Computed values

Within HSE, tetragonal zircon BiVO4 in I41/amd is found to have a theoretical minimum vertical gap between the valence and conduction bands of 3.67 eV.

Within r²SCAN, ordered ZnTe₀.₅S₀.₅ in I4̄2d is found to have a theoretical minimum vertical gap between the valence and conduction bands of 2.00 eV.

Within HSE, AgIrS2 in R-3m is found to have a theoretical minimum vertical gap between the valence and conduction bands of 2.13 eV.

Within HSE, InAl2Sb3 in Cc is found to have a theoretical minimum vertical gap between the valence and conduction bands of 1.62 eV.

Within HSEsol, NdCsO₂ in P6₃/mmc (remark: 4f levels left out) is found to have a theoretical minimum vertical gap between the valence and conduction bands of 4.23 eV and a theoretical SOC-corrected band gap of 4.10 eV.

Within HSE, mercury(II) metavanadate (HgV₂O₆) in Pbcn is found to have a theoretical minimum vertical gap between the valence and conduction bands of 3.45 eV.

Within HSE, Al₂Sr₃As₄ in C2/c is found to have a theoretical minimum vertical gap between the valence and conduction bands of 1.78 eV and a theoretical SOC-corrected band gap of 1.75 eV.

Pb₅Sb₃O₁₂F in P6₃/m was studied in HSE, where its theoretical minimum vertical gap between the valence and conduction bands equals 3.89 eV.

Al₃AgAs₂Te₂ in P4̄m2 was studied in HSE06+D3, where its theoretical minimum vertical gap between the valence and conduction bands equals 1.59 eV, its theoretical SOC-corrected band gap equals 1.40 eV, its density ρ equals 4.84 g/cm³ and its E_hull (compound itself excluded from the hull) equals 30 meV atom⁻¹.

Within r2SCAN0, tribarium silicate (Ba₃SiO₅) in I4/mcm is found to have a theoretical minimum vertical gap between the valence and conduction bands of 6.07 eV, a density ρ of 5.83 g/cm³ and an E_hull (compound itself excluded from the hull) of -6 meV atom⁻¹.

Mg2CdZnSe4 in I-42m was studied in HSE, where its theoretical minimum vertical gap between the valence and conduction bands equals 2.72 eV and its theoretical SOC-corrected band gap equals 2.58 eV.

AlSbO₃ in R3m was studied in HSE, where its theoretical minimum vertical gap between the valence and conduction bands equals 4.19 eV.

Within HSE, BiLi₃Br₆ in C2 is found to have a theoretical minimum vertical gap between the valence and conduction bands of 4.18 eV and a theoretical SOC-corrected band gap of 3.11 eV.

NiZnGe₂O₆ in C2/c was studied in r2SCAN+U, where its theoretical minimum vertical gap between the valence and conduction bands equals 2.63 eV and its theoretical SOC-corrected band gap equals 2.59 eV.

SrGaTaO5 in C2/c was studied in HSE, where its theoretical minimum vertical gap between the valence and conduction bands equals 5.34 eV, its theoretical SOC-corrected band gap equals 5.24 eV, its density ρ equals 6.33 g/cm³ and its E_hull (compound itself excluded from the hull) equals -12 meV atom⁻¹.

Within HSE, AgLaCa₂F₈ in I4/mmm is found to have a theoretical minimum vertical gap between the valence and conduction bands of 5.66 eV, a density ρ of 4.45 g/cm³ and an E_hull (compound itself excluded from the hull) of 17 meV atom⁻¹.

Li7NbO6 in R3 was studied in HSE, where its theoretical minimum vertical gap between the valence and conduction bands equals 5.62 eV.

Zn4TeSe3 in P-43m was studied in HSE, where its theoretical minimum vertical gap between the valence and conduction bands equals 2.13 eV and its theoretical SOC-corrected band gap equals 1.93 eV.

Within HSE, NaInGe2O6 in C2/c is found to have a theoretical minimum vertical gap between the valence and conduction bands of 4.59 eV.

Within r2SCAN+rVV10, Ga3BN4 in Cm is found to have a theoretical minimum vertical gap between the valence and conduction bands of 2.77 eV.

Within HSE, Sc3VO6 in R-3 is found to have a theoretical minimum vertical gap between the valence and conduction bands of 2.94 eV.

Within HSE, AlNdSrO₄ in I4mm (remark: 4f levels left out) is found to have a theoretical minimum vertical gap between the valence and conduction bands of 5.05 eV.

Cu2InGaS4 in I-4 was studied in HSE, where its theoretical minimum vertical gap between the valence and conduction bands equals 1.71 eV, its theoretical SOC-corrected band gap equals 1.70 eV, its density ρ equals 4.51 g/cm³ and its E_hull (compound itself excluded from the hull) equals 3 meV atom⁻¹.

aluminum antimonate (AlSbO₄) in Cmmm was studied in HSE, where its theoretical minimum vertical gap between the valence and conduction bands equals 3.82 eV.